First-principles data

[SevenNet-l3i5 (machine-learned potential)] HfPdNiAl (space group F-43m, #216): enthalpy of formation = -0.72 eV atom⁻¹